With r2SCAN+rVV10, we obtain for the reaction O-H* + Si2Cl6 → O-Si(SiCl3)Cl2* + HCl (first ligand exchange; SiCl3 = trichlorosilyl) on α-Al2O3(0001), chlorinated, with terminal Cl and bridging OH coverages of 5.1 and 5.1 nm⁻² (computational cell spanning 1.37 nm^2) a theoretical gap of the thin slab with its surface states (before the step) of 5.96 eV and a theoretical gap of the thin slab with its surface states (after the step, with any gaseous product gone) of 4.36 eV.